{"formula": "AgCu5(010) slab", "sg": "Amm2, orthorhombic", "case": "7.9 Å film", "xc": "HISS", "density of states within about 0.2 eV of the Fermi level [states/eV per atom]": 0.238}
{"formula": "CdI2-type ZrTe2", "case": "Ca on the Zr site, 1 in 9", "xc": "rev-vdW-DF2", "substitution energy [eV]": 0.45}
{"formula": "Li2MgZrSe4", "sg": "P2/m, monoclinic", "xc": "WC", "remark": "doubtful: it includes the strain energy of another functional's geometry", "energy of formation [eV per atom]": -1.33}
{"formula": "Ta3Ru4Al(11-20) slab", "sg": "R-3m, rhombohedral", "case": "8.7 Å film", "xc": "r²SCAN+rVV10", "work function [eV]": 4.78}
{"formula": "Bi2PoSe2", "sg": "R3m", "case": "sheet, 1 layer", "xc": "r²SCAN+rVV10", "theoretical band gap [eV]": 1.03}
{"formula": "sulphotsumoite (Bi3Te2S)", "case": "Ru on the Bi site (next to 3 S), 1 in 18", "xc": "DFT (LDA)", "theoretical gap between filled and empty levels [eV]": 0.000}
{"formula": "LaY4Al5(110) slab", "sg": "P4/mmm, tetragonal", "case": "10.2 Å film", "xc": "r²SCAN+SOC", "work function [eV]": 3.12}
{"formula": "Ca2Nb2O7", "sg": "Fd-3m, cubic", "case": "K on the Nb site, 1 in 8", "xc": "SevenNet-l3i5 (machine-learned potential)", "substitution energy [eV]": 10.86}
{"formula": "Sc3In3Ga2N8", "sg": "P2/m, monoclinic", "case": "neutral Sc vacancy defect (site 2 of 2), 32-atom cell, from the pure elements", "xc": "DFT (r2SCAN)", "defect formation energy [eV]": 8.30}
{"formula": "Ti5S4", "sg": "I4/m, tetragonal", "case": "N on the S site, 1 in 12", "xc": "DFT-PBEsol", "substitution energy [eV]": 1.05}
{"formula": "AuF2", "sg": "Cmce, orthorhombic", "case": "two-dimensional crystal, 2 layers", "xc": "HSE06+D3(BJ)", "theoretical band gap [eV]": 0.00}
{"formula": "VZn3Ga3", "sg": "R-3m, rhombohedral", "case": "neutral Zn-on-vanadium antisite defect, 28-atom cell", "xc": "DFT (r2SCAN)", "density of states within about 0.4 eV of the Fermi level [states/eV per atom]": 0.290}